DFT results

| crystal | system | method | remark | result |
|---|---|---|---|---|
| Ga segregant at the Σ3 (112)[1$\bar{1}$0] STGB in bcc Mo | one solute atom per 0.73 nm² | DFT (PBEsol) | only its sign in r2SCAN was checked against measurements | change in ideal work of separation per segregant atom, Rice-Wang thermodynamic model, segregant at its most favourable site on either fracture surface (negative if embrittling) -1.21 eV |
| In solute at the Σ13 (31$\bar{4}$0)/[0001] symmetrical tilt grain boundary of hcp Ru | one solute atom per 0.83 nm² | RPBE | only its sign in r2SCAN was checked against measurements; the host has moments that may be an artifact | effect of solute on work of separation, per solute atom, Rice-Wang (positive = cohesion-enhancing, negative = embrittling), without solute rearrangement to other surface sites -1.13 eV |
| Rh (fcc) sigma-3 (112)[1$\bar{1}$0] symmetric tilt grain boundary containing Zn | one solute atom per 0.71 nm² | DFT (r2SCAN) | only its sign was checked against measurements | change in ideal work of separation per segregant atom, Rice-Wang thermodynamic model, segregant at its most favourable site on either fracture surface (negative if embrittling) -0.63 eV; Δ(2γ_int), solute at its most stable site on either fracture surface -0.14 J/m² |
| Ti_Si at the Σ9 (221)[1$\bar{1}$0] STGB in fluorite-structured CoSi$_2$ | one solute atom per 1.27 nm² | RPBE | not checked against measurements | effect of solute on work of separation, per solute atom, Rice-Wang (positive = cohesion-enhancing, negative = embrittling), without solute rearrangement to other surface sites 1.38 eV |
| Mo at the Ir(111)/TiN(111) coincidence interface with N-terminated TiN | one solute atom per 1.02 nm², matched at 16:13 surface cells, rotated by 13.9°, TiN strained by 0.8% and 0.8% | RPBE | the same calculation in r2SCAN missed its lab check; an idealized interface, with no sites tried inside the TiN | change in Griffith work of interfacial separation per solute atom (Rice-Wang, negative if embrittling), solute on the iridium fracture surface -0.22 eV |
| Fe at the Mo(110)/TiN(111) coincidence interface with Ti-terminated TiN | one solute atom per 0.98 nm², matched at 14:13 surface cells, rotated by 0.8°, TiN strained by 0.2% and -2.7% | RPBE | the same calculation in r2SCAN missed its lab check; an idealized interface, with no sites tried inside the TiN | change in Griffith work of interfacial separation per solute atom (Rice-Wang, negative if embrittling), solute on the molybdenum fracture surface -0.24 eV |
| Al (fcc) sigma-3 (111)[1$\bar{1}$0] symmetric tilt grain boundary containing Ni | one solute atom per 0.83 nm² | DFT (r2SCAN) | only its sign was checked against measurements; may depend on the cell's size | effect of solute on work of separation, per solute atom, Rice-Wang (positive = cohesion-enhancing, negative = embrittling), without solute rearrangement to other surface sites 0.29 eV; Δ(2γ_int), solute left at its as-cleaved site 0.06 J/m² |
| Sn segregated to the coincidence interface between Cu(111) and W(110) | one solute atom per 1.11 nm², matched at 10:8 surface cells, rotated by 5.3°, W strained by -0.3% and -2.3% | DFT (r2SCAN) | this method missed its lab check; an idealized interface, with no sites tried inside the W; the conductor would break within itself first | change in Griffith work of interfacial separation per solute atom (Rice-Wang, negative if embrittling), solute on the copper fracture surface -1.28 eV; ΔW$_{sep}$ per unit area, solute staying with the Cu slab on separation -0.19 J/m² |